First-principles data

Task: estimate the DFT-PBEsol result for the (11-20) facet of rhombohedral Br1 Cs1 F6 (space group #148) (8.0 Å film).
Answer: IP 8.4 eV

Q: What does PET-MAD-S 1.6 (machine-learned potential) give for the (010) facet of monoclinic yttrium chloride Y$_{2}$Cl$_{3}$ (space group #12) (3.8 Å film)?
A: The surface energy per unit area is 0.6 J/m².

Q: What does DFT-r2SCAN give for neutral v$_\text{Ti}$ (site 2 of 2) in orthorhombic niobium titanium oxide NbTi$_{3}$O$_{8}$ (space group #65) (24-atom cell)?
A: The D(E) averaged from about 0.4 eV below to about 0.4 eV above E$_{F}$ is 0.352 states/eV per atom.

Task: estimate the r²SCAN+D3(BJ) result for trigonal ordered Hf$_{0.5}$Zr$_{0.375}$Ti$_{0.125}$S$_{2}$ (space group #164).
Answer: formation energy from the elements -1.8 eV atom⁻¹

Task: estimate the rigid-ion Morse (force field) result for the (010) surface of GeSiO4 (space group P21/c) (6.6 Å film).
Answer: surface energy per unit area 1.9 J/m²

Q: What does DFT-r2SCAN give for orthorhombic platinum palladium silicide PtPdSi$_{2}$ (space group #26) (under +2.4% of biaxial strain in the (010) plane (on the ordered crystal's own axes))?
A: The D(E) averaged from about 0.4 eV below to about 0.4 eV above E$_{F}$ is 0.231 states/eV per atom.

Task: estimate the DFT-r2SCAN result for the (10-10) facet of Fe2P-type Pt$_{2}$Ge (17.8 Å film).
Answer: D(E) averaged from about 0.2 eV below to about 0.2 eV above E$_{F}$ 0.258 states/eV per atom

Q: What does DFT-PBEsol give for a nanosheet of monoclinic I2 O6 S1 (space group #15) (1 layer)?
A: The electron affinity χ is 5.3 eV.

Q: What does DFT-PBEsol give for trigonal Al2 I3 P3 Pt4 (space group #156) (remark: doubtful)?
A: The cell parameter along the c axis is 5.422 Å.

Task: estimate the DFT-PBEsol result for the (010) facet of Pt2Mo-type VNi$_{2}$ (space group #71) (5.3 Å film).
Answer: D(E) averaged from about 0.2 eV below to about 0.2 eV above E$_{F}$ 1.708 states/eV per atom

Task: estimate the DFT-PBE result for the (100) facet of tetragonal lead tin selenide Pb$_{4}$SnSe$_{5}$ (space group #139) (6.4 Å film) (remark: doubtful: it includes the strain energy of another functional's geometry).
Answer: surface energy per unit area 0.5 J/m²

Task: estimate the DFT-PBE result for Mg$_\text{Ti}$ (15-fold site) in orthorhombic titanium cobalt nickel silicide Ti$_{3}$Co$_{2}$NiSi$_{3}$ (space group #38) (1 in 12).
Answer: D(E) averaged from about 0.4 eV below to about 0.4 eV above E$_{F}$ 0.736 states/eV per atom